First-principles data

A Co atom occupying a Ti lattice site in TiZrTe₄ (space group P2/m) (1 of 4 replaced) was studied in r2SCAN+rVV10, where its DOS near E_F (about ±0.4 eV) equals 0.337 states/eV per atom.

SnTi₂NbS₈ (space group C2) was studied in HSE06+D3(BJ), where its DOS near E_F (about ±0.4 eV) equals 0.243 states/eV per atom.

WTi (space group Pmmn) was studied in PBEsol, where its DOS near E_F (about ±0.4 eV) equals 1.215 states/eV per atom.

Hf2CoAl8 (space group P4/mmm) was studied in vdW-DF-cx, where its DOS near E_F (about ±0.4 eV) equals 0.380 states/eV per atom.

Within HSE06, an In atom occupying a Zn lattice site in Zn₂Pd₂SrBa (space group P3̄m1) (1 of 8 replaced) is found to have a DOS near E_F (about ±0.4 eV) of 0.344 states/eV per atom.

Within r2SCAN-L, Al₅CuTi (space group R3m) is found to have a DOS near E_F (about ±0.4 eV) of 0.579 states/eV per atom.

A Ba atom occupying a La lattice site (next to 10 Mg and 3 Pd) in PdPtLa₂Mg₄ (space group Amm2) (1 of 6 replaced) was studied in r2SCAN, where its DOS near E_F (about ±0.4 eV) equals 0.539 states/eV per atom.

Within MGGAC, Ag₃Yb₅ (space group Fmmm) is found to have a DOS near E_F (about ±0.4 eV) of 0.582 states/eV per atom.

Neutral Mo on the W site in MoWSi₂ (space group P4mm) (32 atoms per supercell) was studied in r2SCAN+SOC, where its DOS near E_F (about ±0.4 eV) equals 0.307 states/eV per atom.

Within optB88-vdW, a neutral P-site vacancy in Au₂Ca₂PSb (space group P3m1) (24 atoms per supercell) (remark: doubtful) is found to have a DOS near E_F (about ±0.4 eV) of 0.195 states/eV per atom.

Sn₂Ti₂TaSe₁₀ (space group C2/m) was studied in LDA, where its DOS near E_F (about ±0.4 eV) equals 0.373 states/eV per atom.

A Li atom occupying a Cu lattice site in SnCuHf (space group P31m) (1 of 9 replaced) was studied in r2SCAN+D3(BJ)-ATM+SOC, where its DOS near E_F (about ±0.4 eV) equals 0.413 states/eV per atom.

beta-CuSe was studied in LDA, where its DOS near E_F (about ±0.4 eV) equals 0.415 states/eV per atom.

A neutral Cu-site vacancy in AlCuIrTi (space group F4̄3m) (32 atoms per supercell) was studied in rev-vdW-DF2, where its DOS near E_F (about ±0.4 eV) equals 0.684 states/eV per atom.

Within r2SCAN+rVV10, neutral H in an interstitial position in TcLiF₆ (space group Fm3̄m) (32 atoms per supercell) is found to have a DOS near E_F (about ±0.4 eV) of 0.969 states/eV per atom.

Ti3AlB4 (space group Pmmm) was studied in HSE06, where its DOS near E_F (about ±0.4 eV) equals 0.315 states/eV per atom.

A neutral As interstitial in In₃PAs₂ (space group P3̄m1) (24 atoms per supercell) was studied in LDA (remark: doubtful: a label or description may not fit the structure that was computed), where its DOS near E_F (about ±0.4 eV) equals 0.391 states/eV per atom.

Sn₄Pt₃U₃ (space group I4̄3d) was studied in PBEsol+D3(BJ) (remark: not the ground state), where its DOS near E_F (about ±0.4 eV) equals 1.973 states/eV per atom, its spin polarization P close to the Fermi level equals 44.29 % and its largest atomic spin magnetic moment equals 0.861 μB.

Neutral Al on the Zn site in AlZnLa (space group Pnma) (24 atoms per supercell) was studied in HSE06, where its DOS near E_F (about ±0.4 eV) equals 0.458 states/eV per atom.

Within r2SCAN+rVV10, CdI2-type ZrTe₂ is found to have a DOS near E_F (about ±0.4 eV) of 0.253 states/eV per atom.

A neutral Sc-on-Ga antisite (next to 5 Ga, 5 Ni and 2 Sc) in ScNi5Ga7 (space group C2) (26-atom cell) was studied in OFR2, where its DOS near E_F (about ±0.4 eV) equals 0.509 states/eV per atom.

Sn₂CuRhBa (space group F222) was studied in r2SCAN, where its DOS near E_F (about ±0.4 eV) equals 0.645 states/eV per atom.

Within rev-vdW-DF2, neutral Hf on the Zr site (site 2 of 2) in Zr₃HfN₄ (space group P6̄m2) (32 atoms per supercell) is found to have a DOS near E_F (about ±0.4 eV) of 0.269 states/eV per atom.

Fe3ZnC (space group Pm-3m) was studied in PBEsol, where its DOS near E_F (about ±0.4 eV) equals 0.841 states/eV per atom, its spin polarization P close to the Fermi level equals -46.62 % and its largest atomic spin magnetic moment equals 1.358 μB.